Simulation summary

r2SCAN meta-GGA gives the (101̄0) surface of hexagonal V₂CrB₆ (P6/mmm) (4.4 Å thick film) a net magnetic moment of 0.0 μB per atom.
vdW-DF2 gives the (110) surface of cubic TiMn₂Sb (Fm3̄m) (8.5 Å thick film) (remark: doubtful) a net magnetic moment of 0.5 μB per atom.
HISS predicts that orthorhombic K₂Pd₂CoS₄ (Fmmm) has a net magnetic moment of 0.1 μB per atom.
HSE03 predicts that the (101) surface of LaCoSb2 (P4/nmm) (11.9 Å film) has a net magnetic moment of 0.5 μB per atom.